Y3ZrNi8 intermetallic (R3m) / r2SCAN / bare plasma frequency ωpl 2.77 eV / root-mean-square Fermi velocity 2.86 ×10⁵ m/s / ρλ 19.3 ×10⁻¹⁶ Ω m² / smallest principal plasma frequency 2.45 eV / max. plasma freq. 2.91 eV / ρ0λ along the best axis 17.6 ×10⁻¹⁶ Ω m²